Simulation summary

r2SCAN+SOC gives a (001) slab of TiNb4C4 (space group #87) (8.9 Å thick) a specific surface energy of 1.8 J/m^2.
DFT (r2SCAN) predicts that a (001) slab of Sc2W2C3 (space group #12) (10.3 Å thick) has an E_vac − E_F of 4.4 eV.
OFR2 predicts that Ag4CuIn (space group #8) has a DOS near E_F (about ±0.4 eV) of 0.290 states/eV per atom.
TASK gives Hf substituting for Ti in a sheet of TiS2I2 (1 in 8) an ionization potential (IP) of 6.2 eV.
DFT (r2SCAN) predicts that a (001) slab of Ag4SiO4 (space group #86) (9.3 Å thick) has a calculated min. direct gap of 0.668 eV.
BLYP predicts that a (111) slab of Tl2ReCl6 (space group #225) (16.9 Å thick) (remark: not the ground state) has an ionization potential (IP) of 5.2 eV.
DFT (PBEsol) predicts that TmC3O6H3 (space group #160) has a lattice constant a of 10.34 Å and a cell parameter along the c axis of 3.900 Å.
hybrid DFT (HSE06) gives the (100) surface of CsNaPo (space group P4/nmm) (5.4 Å film) a nearest-neighbor distance averaged over all atoms of 3.300 Å, a film thickness measured between the outermost atomic centers of 3.436 Å and a shortest interatomic distance d_min of 3.097 Å.